Task: estimate the mBJ result for a neutral Al antisite on the Sr site (AlSr) in SrAlSiN3 [P2_1, #4] (cell size N_atoms = 48).
Answer: total spin moment ms of the cell 1 μB and max. atomic spin moment ms 0.164 μB

Q: What does GGA-PBEsol give for Ge substituting for Bi in NaMnBi [P4/nmm] (1 in 8) (remark: doubtful)?
A: The total spin moment ms of the cell is 0.116 μB and the max. atomic spin moment ms is 3.781 μB.